Simulation summary

r2SCAN predicts that a C interstitial defect in β-silicon nitride (charge -2, on the N site with 3 Si at 1.73 to 1.74 Å) (remark: such values missed their lab check; the frozen core may make Si's shifts 10 to 20% too large) has a Si 2p initial-state CLS (binding-energy scale, perfect-crystal reference) of one atom at a distance of 1.8 Å from the defect centre of -1.43 eV, a Si 2p initial-state CLS (binding-energy scale, perfect-crystal reference) of one atom at a distance of 2.1 Å from the defect centre of -1.37 eV, a Si 2p binding-energy shift from the defect-free crystal in the initial-state approximation (average of 2 atoms 2.2 Å from the defect center) of -1.54 eV, a Si 2p initial-state CLS (binding-energy scale, perfect-crystal reference) of one atom at a distance of 2.5 Å from the defect centre of -1.30 eV and a Si 2p initial-state CLS (binding-energy scale, perfect-crystal reference) of one atom at a distance of 3.0 Å from the defect centre of -1.14 eV.

r2SCAN gives a F–vacancy defect pair (F_i–V_Si) in diamond cubic silicon (Fd-3m, #227) (charge +1) (remark: such values missed their lab check; one k-point can split like atoms by about 0.3 eV; the frozen core may make Si's shifts 10 to 20% too large) a Si 2p initial-state CLS (binding-energy scale, perfect-crystal reference) of one atom at a distance of 2.1 Å from the defect centre of 1.00 eV, a Si 2p binding-energy shift from the defect-free crystal in the initial-state approximation (average of 2 atoms 2.6 Å from the defect center) of 0.57 eV, a Si 2p initial-state CLS (binding-energy scale, perfect-crystal reference) of one atom at a distance of 2.7 Å from the defect centre of 1.17 eV, a Si 2p binding-energy shift from the defect-free crystal in the initial-state approximation (average of 2 atoms 3.5 Å from the defect center) of 0.10 eV, a Si 2p initial-state CLS (binding-energy scale, perfect-crystal reference) of one atom at a distance of 3.6 Å from the defect centre of 0.19 eV and a Si 2p binding-energy shift from the defect-free crystal in the initial-state approximation (average of 4 atoms 3.7 Å from the defect center) of 0.41 eV.